Simulation summary

Q: What does PBEsol on r2SCAN+rVV10 geometries give for a freestanding (001)-oriented ZrO₂ thin film 8 cation layers thick, cut from the ferroelectric orthorhombic Pca2_1 phase (polar axis c, in-plane lattice relaxed, with areas as cut, bare, faces named by its polarization as cut) (remark: not checked against measurements)?
A: The parent bulk phase energy with the monoclinic (P21/c) bulk set to zero is 52.3 meV per cation.

Q: What does LDA on r2SCAN+rVV10 geometries give for a free-standing (001) film of 6 cation layers cut from polar orthorhombic (Pca21) Hf0.5Zr0.5O2 (polar axis c, Hf and Zr in alternate planes, with 2 NH3 taken up on each face per 26 Å² cell, faces named by its polarization as cut) (remark: not checked against measurements)?
A: The parent bulk phase energy with the monoclinic (P21/c) bulk set to zero is 43.9 meV per cation.

Task: estimate the r2SCAN+rVV10 result for a freestanding HfO₂ membrane with (100) faces and 8 cation layers, derived from the tetragonal P42/nmc polymorph (indexed on a 3.6 × 3.6 × 5.2 Å cell, with 4 H2O taken up on each face per 37 Å² cell) (remark: not checked against measurements).
Answer: parent bulk phase energy with the monoclinic (P21/c) bulk set to zero 127.8 meV per cation